Calculated properties

Q: What does DFT (PBE) give for CsCl-type osmium monosilicide (remark: without LO-TO splitting)?
A: The top optical phonon is 232 cm-1.